Computed values

According to optB88-vdW//rev-vdW-DF2, the reaction H2* → 2 H* on Rh(111) precovered with 3.0 PF3 per nm² (1.01 nm² cell) (remark: the same calculation in rev-vdW-DF2 missed its lab check on clean surfaces' barriers; it may split as it lands) has an energy barrier for the surface reaction from the adsorbed initial state of 0.03 eV.
According to r2SCAN+rVV10//rev-vdW-DF2, decomposition of adsorbed CCN to adsorbed CN and adsorbed atomic carbon on the Ir(111) surface (remark: the same calculation in rev-vdW-DF2 missed its lab check) has an energy barrier for the surface reaction from the adsorbed initial state of 1.15 eV.
According to r2SCAN+rVV10//rev-vdW-DF2, the elementary step BH2N(C(CH3)(NCH3))(CH3)* → BH2* + Me-amd* on the (10-15) surface of ruthenium (Me-amd: N,N'-dimethylacetamidinate) (remark: the same calculation in rev-vdW-DF2 missed its lab check) has an energy barrier for the surface reaction from the adsorbed initial state of 0.80 eV and a transition-state level on the energy profile, with the gas-phase reactant as zero of -3.31 eV.
At the optB88-vdW//rev-vdW-DF2 level, the elementary step CH3N* + * → CH2N* + H* on Mo(110) (remark: the same calculation in rev-vdW-DF2 missed its lab check) shows an energy barrier for the surface reaction from the adsorbed initial state of 0.54 eV.
At the rev-vdW-DF2 level, the reaction SiCl2I* → SiClI* + Cl* on Ru/Si-terminated CsCl-type RuSi(110) (remark: this method missed its lab check; the saddle has no imaginary mode on a rigid slab) shows an energy barrier for the surface reaction from the adsorbed initial state of 0.80 eV.
At the RPBE//rev-vdW-DF2 level, dissociation of adsorbed CH3CH2C into CH3CHC* and H* on Al-terminated RuAl(100) shows an energy barrier for the surface reaction from the adsorbed initial state of 0.66 eV.
At the rev-vdW-DF2 level, the reaction SiI3CH3* → CH3* + SiI3* on Si-terminated C54-TiSi2(111) (remark: this method missed its lab check; only an estimate, as no saddle converged) shows an energy barrier for the surface reaction from the adsorbed initial state of 1.22 eV and a transition-state level on the energy profile, with the gas-phase reactant as zero of 0.54 eV.
At the optB88-vdW//rev-vdW-DF2 level, Co(CH3CH(CH2)NC(CH3)NCH(CH3)CH3)* → Co* + CH3CH(CH2)NC(CH3)NCH(CH3)CH3* on Co(0001) (remark: the same calculation in rev-vdW-DF2 missed its lab check) shows an energy barrier for the surface reaction from the adsorbed initial state of 1.00 eV.
At the r2SCAN+rVV10//rev-vdW-DF2 level, the reaction Rh(C2H4)2(Cp)* → Rh(cyclo[CCHCHCHCH])(C2H4)2* + H* on Al/Rh-terminated RhAl(110) (remark: the same calculation in rev-vdW-DF2 missed its lab check) shows an energy barrier for the surface reaction from the adsorbed initial state of 0.47 eV and a transition-state level on the energy profile, with the gas-phase reactant as zero of -0.48 eV.
According to RPBE//rev-vdW-DF2, the reaction Ti(NH2)(Cp)* → Ti(Cp)* + NH2* on N/Ti-terminated TiN(100) has an energy barrier for the surface reaction from the adsorbed initial state of 1.56 eV.
At the optB88-vdW//rev-vdW-DF2 level, the reaction CH3N(CH2)CHCHN(CH2)CH2* → CH3N(CH)CHCHN(CH2)CH2* + H* on Ni-terminated δ-Ni2Si(100) (axes b < a < c) (remark: the same calculation in rev-vdW-DF2 missed its lab check) shows an energy barrier for the surface reaction from the adsorbed initial state of 0.97 eV.
At the optB88-vdW//rev-vdW-DF2 level, the reaction Ti(N(CH3)2)2(C2H5)Cl* → Ti(N(CH3)2)2Cl* + C2H5* on Al-terminated Al3Ti(110) (remark: the same calculation in rev-vdW-DF2 missed its lab check) shows an energy barrier for the surface reaction from the adsorbed initial state of 0.64 eV.
At the optB88-vdW//rev-vdW-DF2 level, cyclopentadienyl formation via cyclo[CH(SiH2)CHCHCHCH]* → C5H5* + SiH2* on MnP-type RhSi(011) with Si termination (lattice constants b < a < c) (remark: the same calculation in rev-vdW-DF2 missed its lab check) shows an energy barrier for the surface reaction from the adsorbed initial state of 0.72 eV.
According to RPBE//rev-vdW-DF2, the reaction Mo(C6H6)* → Mo* + C6H6* on Mo/N-terminated β-Mo2N(001) (remark: DFT didn't follow the whole path) has an energy barrier for the surface reaction from the adsorbed initial state of 1.17 eV.
At the rev-vdW-DF2 level, the reaction CH3O* → HCHO* + H* on Si-terminated tetragonal MoSi2(112) (remark: this method missed its lab check) shows an energy barrier for the surface reaction from the adsorbed initial state of 1.75 eV.
According to rev-vdW-DF2, the surface step AlH(N(CH3)2)* → AlH* + N(CH3)2* on the Al/Ir-terminated IrAl(110) surface (remark: this method missed its lab check; a bond is so stretched that an adsorbate may be little more than its pieces; the barrier may be far too high, as the path may not begin at the reactant's lowest pose) has an energy barrier for the surface reaction from the adsorbed initial state of 1.15 eV.